Computed values

Ni2LuO4 in Fd-3m was studied in DFT (r2SCAN), where its site moments (Ni) equals 1.33 μB and its site moments (O) equals 0.05 μB.